Computed values

Crystal, Symmetry, Method, Mean atomic volume [Å3/atom]
tetragonal Co₂GdKO₆, P4/mmm, PBEsol, 10.5